With B1WC, we obtain for Sr2AgAs (No. 166) a computed Eg (direct) of 1.184 eV.